Computed values

We ran PBEsol ΔSCF on r2SCAN geometries on the Be–Y complex (Be_Al–Y_Al) in wurtzite aluminium nitride [P63mc, no. 186] (charge -1, atom: Y with 5 N at 2.13 to 2.75 Å, part of the defect) (remark: such values missed their lab check, which had only other elements) and found that its Y 3d BE shift referenced to the yttrium-on-aluminum defect with charge 0 is -0.59 eV.